Simulation summary

## tetragonal Ni8B3C (P422, #89)
LDA results
density of states within about 0.4 eV of the Fermi level: 0.625 states/eV per atom

## monoclinic La3PSe2 (C2/m, #12)
PBEsol results
density of states within about 0.4 eV of the Fermi level: 0.465 states/eV per atom
shear modulus (Hill average): 40.96 GPa
Young's modulus (Hill average): 104.4 GPa
Poisson's ratio (Hill average): 0.274
longitudinal speed of sound in a polycrystal: 4.614 km/s
transverse speed of sound in a polycrystal: 2.574 km/s

## tetragonal MnCu2Ga (P4/mmm, #123), neutral Cu on the Ga site, 32-atom cell
r²SCAN results
density of states within about 0.4 eV of the Fermi level: 0.377 states/eV per atom
spin polarisation near the Fermi level: -0.91 %
net spin moment of the cell: 1.157 μB
largest spin moment on one atom: 3.813 μB

## NiAs-type aluminium arsenide (P6_3/mmc, #194), Bi substitutional on Al, 6.25% Bi
PBEsol results
density of states within about 0.4 eV of the Fermi level: 0.257 states/eV per atom

## tetragonal PtPd9Ag2 (P4/mmm, #123)
vdW-DF3-opt2 results
density of states within about 0.4 eV of the Fermi level: 1.355 states/eV per atom

## orthorhombic W7Mo5 (Cmmm, #65), vanadium substitutional on W (site 2 of 3), 1 in 14
HSE06 results
density of states within about 0.4 eV of the Fermi level: 0.390 states/eV per atom

## Zr5SnGe2 (Fmmm), Zn substituting for Sn, 1 in 4
r²SCAN results
density of states within about 0.4 eV of the Fermi level: 0.930 states/eV per atom

## NiAs-type scandium monotelluride, vanadium substitutional on Sc, 1 in 24
r²SCAN results
density of states within about 0.4 eV of the Fermi level: 0.743 states/eV per atom
spin polarisation near the Fermi level: 2.92 %
net spin moment of the cell: 2.697 μB
largest spin moment on one atom: 2.748 μB

## orthorhombic MnRe3Al2 (Amm2, #38)
PBEsol results
remark: doubtful: it relaxed to a cell whose proportions differ from the given one's by over 8%
density of states within about 0.4 eV of the Fermi level: 0.526 states/eV per atom
shear modulus (Hill average): 137.8 GPa
Young's modulus (Hill average): 350.8 GPa
highest zone-centre vibration of the computed cell: 357.4 cm⁻¹
energy of mixing from Mn2Al and Re2Al in the I4/mmm structure: 29.34 meV/atom
Poisson's ratio (Hill average): 0.273

## Ta4CoSi (I422)
HSE06 results
density of states within about 0.4 eV of the Fermi level: 0.652 states/eV per atom

## trigonal Nb2WSe2Te4 (P3m1, #156), neutral missing Nb atom (site 1 of 2), 36-atom cell
HSE06 results
density of states within about 0.4 eV of the Fermi level: 0.338 states/eV per atom

## trigonal Y6PdBi2 (P31m, #157), neutral missing Y atom (11-fold site), 27-atom cell
PBEsol results
density of states within about 0.4 eV of the Fermi level: 1.198 states/eV per atom